DFT results

crystal  method  result
Mo(cyclo[CCHCHCHCHCH]) on the Mo(321) surface  rev-vdW-DF2  shortest adsorbate-surface Mo-Mo bond length 2.44 Å; d_min(C–Mo), adsorbate C to surface Mo 2.17 Å; adsorbate Mo–C bond length 2.20 Å; d_max(C-C) within the adsorbate 1.47 Å
Mo2N(001) slab (β phase, Mo/N termination) with MoNF adsorbed  rev-vdW-DF2  shortest adsorbate-surface Mo-Mo bond length 2.49 Å; d_min(N–Mo), adsorbate N to surface Mo 2.08 Å; adsorbate Mo–F bond length 1.89 Å; adsorbate Mo–N bond length 1.83 Å